MgNiSi3 (No. 12), Fe substitutional on Ni, 1 out of 10
functional: DFT (PBEsol)
density of states within about 0.4 eV of the Fermi level: 0.280 states/eV per atom

(11-20)-oriented Ba2PtCuZn6 surface (No. 166), thickness t = 9.9 Å
functional: HSE12s
work function: 3.28 eV

V6RuCo (No. 200), Ir substitutional on Co, 1 out of 4
functional: DFT-LDA
remark: doubtful: it includes the strain energy of another functional's geometry
substitution energy: -1.16 eV

FrAuI2Cl (I4/mmm), (100) surface, 8.1 Å film
functional: HISS
computed band gap: 2.25 eV

(100)-oriented FeGaAl surface (No. 107), thickness t = 12.1 Å
functional: r2SCAN meta-GGA
work function: 4.16 eV

NbW3S3Se5 (Pm)
functional: vdW-DF-cx
density of states within about 0.4 eV of the Fermi level: 0.268 states/eV per atom

GeSi13 (No. 44), neutral Si-site vacancy (site 6 of 7), 70-site supercell
functional: r2SCAN meta-GGA
mean outward shift of the defect site's first shell of neighbours: -0.573 Å
largest shift of a host atom: 2.099 Å

(11-20)-oriented BaAu3Si surface (No. 160), thickness t = 16.9 Å
functional: DFT (PBEsol)
remark: doubtful: the cells may differ in a second way, such as a distortion that only some of them made, so their differences needn't come from the stated change
surface energy: 0.90 J/m²

AgPb2ClBr4 (No. 12), In substitutional on Pb, 1 out of 6
functional: HSE06 hybrid DFT
computed widest gap near the Fermi level: 1.210 eV
computed gap between filled and empty levels: 0.883 eV
net spin moment of the cell: 1 μB
largest spin moment on one atom: 0.395 μB

Cs2NaNbOF5 (No. 107), neutral Na self-interstitial, 30-site supercell
functional: r2SCAN meta-GGA
largest shift of a host atom: 0.605 Å

(101)-oriented BaScAs surface (No. 129), thickness t = 15.9 Å
functional: r2SCAN meta-GGA
work function: 2.25 eV

AuSbS2 (P-1)
functional: MGGAC
hole mass (harmonic mean over directions): 0.514 m_e